## monoclinic In$_2$Se$_2$Te$_2$Zn (C2, No. 5)
N12 results
mean atomic volume: 30.5 Å^3/atom